crystal; symmetry; case; theory; remark; result; expt.
tetragonal Au4MnO4; I-42m, #121; ε_[001] = -0.75%, uniaxial; DFT (PBE); -; "density of states within about 0.2 eV of the Fermi level 0.413 states/eV per atom; spin polarisation near the Fermi level 58.32 %; largest spin moment on one atom 0.618 μB; energy relative to the unstrained cell 0.230 meV/atom; uniaxial stress, positive in tension -0.411 GPa"; -
orthorhombic Ti2W5; Fmmm, #69; ε_[100] = +2%, uniaxial; RPBE; -; density of states within about 0.2 eV of the Fermi level 0.842 states/eV per atom; -
tetragonal Ba2PbSnO6; P4/mmm, #123; -; DFT (PBE); doubtful; density of states within about 0.2 eV of the Fermi level 0.046 states/eV per atom; -
RbC8; P6/mmm; -2% biaxial strain in the (0001) plane; DFT (PBEsol); -; "density of states within about 0.2 eV of the Fermi level 0.231 states/eV per atom; mean in-plane stress, positive in tension -14.58 GPa"; -
Sn2SSe2Te; P3m1; at 6 GPa; PBE+D3(BJ); -; density of states within about 0.2 eV of the Fermi level 0.513 states/eV per atom; -
MnPtTe2; P-3m1; -; DFT (PBEsol); -; "density of states within about 0.2 eV of the Fermi level 0.606 states/eV per atom; mean Fermi velocity 5.538 10⁵ m/s; spin polarisation near the Fermi level -11.68 %; largest spin moment on one atom 3.784 μB"; -
monoclinic AgCu2Sn; Pm, #6; ε_[001] = +1.2%, uniaxial; r2SCAN meta-GGA; -; "density of states within about 0.2 eV of the Fermi level 0.230 states/eV per atom; uniaxial stress, positive in tension 0.616 GPa"; -
TiAl; P-6m2; +1.6% biaxial strain in the (11-20) plane; r2SCAN meta-GGA; -; "density of states within about 0.2 eV of the Fermi level 1.096 states/eV per atom; mean Fermi velocity 3.196 10⁵ m/s; energy relative to the unstrained cell 3.752 meV/atom; mean in-plane stress, positive in tension 2.594 GPa"; -
monoclinic SnSi6C3; Cm, #8; pressurized to 6 GPa; GFN1-xTB (tight binding); -; density of states within about 0.2 eV of the Fermi level 0.334 states/eV per atom; -
monoclinic TiIrCo2Si4; Pm, #6; pressurized to 8 GPa; DFT (PBE); -; density of states within about 0.2 eV of the Fermi level 0.677 states/eV per atom; -
FeB-type TiSi; Pnma; -1% uniaxial strain along [001]; r2SCAN meta-GGA; -; "density of states within about 0.2 eV of the Fermi level 0.269 states/eV per atom; energy relative to the unstrained cell 1.441 meV/atom; uniaxial stress, positive in tension -2.965 GPa"; -
rhombohedral MgHfSb2; R-3m, #166; -; DFT-LDA; -; "density of states within about 0.2 eV of the Fermi level 0.332 states/eV per atom; mean Fermi velocity 5.986 10⁵ m/s"; -
Heusler Ni2FeSi; Fm-3m; -; DFT (PBEsol); -; "density of states within about 0.2 eV of the Fermi level 0.831 states/eV per atom; mean Fermi velocity 3.417 10⁵ m/s; spin polarisation near the Fermi level -45.89 %; largest spin moment on one atom 2.568 μB"; -
B1 TiC; -; -; MS2; -; density of states within about 0.2 eV of the Fermi level 0.131 states/eV per atom; -
orthorhombic Co4HfZrSi4; Cmmm, #65; pressurized to 10 GPa; DFT (PBEsol); -; density of states within about 0.2 eV of the Fermi level 0.480 states/eV per atom; -
cubic Zr4CN3; Pm-3m, #221; -4.5% equibiaxial strain in (001); DFT-LDA; -; density of states within about 0.2 eV of the Fermi level 0.267 states/eV per atom; -
Ni2In-type MnPtGa; -; -; DFT (PBE); -; "density of states within about 0.2 eV of the Fermi level 0.604 states/eV per atom; spin polarisation near the Fermi level -32.62 %; largest spin moment on one atom 3.612 μB"; -
trigonal CrTiNbN3; P3m1, #156; -2% equibiaxial strain in (0001); optB88-vdW; -; "density of states within about 0.2 eV of the Fermi level 0.395 states/eV per atom; spin polarisation near the Fermi level -8.76 %; largest spin moment on one atom 2.174 μB"; -
PbSiGe; Cm; on the lattice of SnSiGe; r²SCAN+SOC; -; density of states within about 0.2 eV of the Fermi level 0.063 states/eV per atom; -
hexagonal ReVS2Se2; P-6m2, #187; -; DFT-LDA; -; "density of states within about 0.2 eV of the Fermi level 0.916 states/eV per atom; largest spin moment on one atom 0.000 μB; spin polarisation near the Fermi level -9.71 %"; -
C15 ScAl2; Fd-3m; +3% biaxial strain in the (001) plane; DFT (PBEsol); -; "density of states within about 0.2 eV of the Fermi level 0.630 states/eV per atom; energy relative to the unstrained cell 20.56 meV/atom; mean in-plane stress, positive in tension 5.775 GPa"; -
trigonal GaBNP; P3m1, #156; -; rev-vdW-DF2; -; "density of states within about 0.2 eV of the Fermi level 0.152 states/eV per atom; mean Fermi velocity 11.91 10⁵ m/s"; -
trigonal MoWNi; P3m1, #156; at the lattice parameters of MoCoNi; DFT (PBEsol); -; "density of states within about 0.2 eV of the Fermi level 0.832 states/eV per atom; mean Fermi velocity 4.205 10⁵ m/s; Drude plasma energy (mean over directions) 7.057 eV; Drude plasma energy (in the basal plane) 8.207 eV; Drude plasma energy (along c) 3.835 eV; resistivity times mean free path, ρλ (mean over directions) 6.029 10⁻¹⁶ Ω m²"; -
TaNbW2; P2/m; +3% uniaxial strain along [010]; DFT (PBE); -; "density of states within about 0.2 eV of the Fermi level 0.693 states/eV per atom; energy relative to the unstrained cell 7.442 meV/atom; uniaxial stress, positive in tension 5.242 GPa"; -
hcp La; P6_3/mmc, #194; +1.6% equibiaxial strain in (0001); r2SCAN meta-GGA; -; "density of states within about 0.2 eV of the Fermi level 1.953 states/eV per atom; mean Fermi velocity 3.473 10⁵ m/s; energy relative to the unstrained cell 3.299 meV/atom; mean in-plane stress, positive in tension 0.815 GPa"; -
Ni3Sn2Sb2; C2/m; +2% biaxial strain in the (100) plane, other dimensions held; DFT (PBE); -; density of states within about 0.2 eV of the Fermi level 0.446 states/eV per atom; -
L12 Ni3Ge; Pm-3m, #221; -; DFT (PBEsol); doubtful; density of states within about 0.2 eV of the Fermi level 0.471 states/eV per atom; -
cubic Li; Im-3m, #229; -; DFT (PBEsol); -; "density of states within about 0.2 eV of the Fermi level 0.484 states/eV per atom; mean Fermi velocity 8.342 10⁵ m/s; shear modulus (Hill average) 4.32 GPa; Young's modulus (Hill average) 11.72 GPa; elastic constant C11 14.60 GPa; elastic constant C12 12.99 GPa"; shear modulus 4.24 GPa, Young's modulus 11.47 GPa, C11 13.5 GPa (cubic, single crystal, 298 K, adiabatic), C12 11.44 GPa (bcc, single crystal, 298 K)
rhombohedral Ti2O3; R-3c, #167; at the lattice parameters of V2O3; PW91; -; density of states within about 0.2 eV of the Fermi level 0.510 states/eV per atom; -
B2 MgLi; -; -; DFT (PBEsol); -; "density of states within about 0.2 eV of the Fermi level 0.413 states/eV per atom; mean Fermi velocity 8.955 10⁵ m/s; shear modulus (Hill average) 17.31 GPa; Young's modulus (Hill average) 42.59 GPa; elastic constant C11 36.79 GPa; elastic constant C12 21.05 GPa"; -
TaS2; -; atomically thin sheet, in-plane εxx = εyy = +2%; MS2; -; "density of states within about 0.2 eV of the Fermi level 0.547 states/eV per atom; mean in-plane stress, positive in tension 2.287 N/m"; -
hexagonal CuMg4As3; P-6m2, #187; -; DFT (PBE); -; density of states within about 0.2 eV of the Fermi level 0.165 states/eV per atom; -